DFT results

When Pd4Cu5Ge (space group P-1, No. 2) is calculated with r2SCAN meta-GGA, the density is 10.29 g/cm³, the energy above competing phases is 28 meV/atom, the cohesive energy is 4.18 eV/atom and the states at Fermi level is 0.271 per eV per atom.
When Sc14TiS18 (space group C2/m, No. 12) is calculated with r2SCAN meta-GGA, the density is 3.34 g/cm³, the energy above competing phases is 7 meV/atom, the cohesive energy is 5.63 eV/atom and the states at Fermi level is 0.41 per eV per atom.
When InAl2Sb3 (space group Amm2, No. 38) is calculated with r2SCAN+rVV10, the density is 4.62 g/cm³, the energy above competing phases is 78 meV/atom and the cohesive energy is 3.23 eV/atom.
We ran r2SCAN meta-GGA on SrAlSn (space group Imm2, No. 44) and found that its density is 4.48 g/cm³, its cohesive energy is 3.38 eV/atom and its states at Fermi level is 0.139 per eV per atom.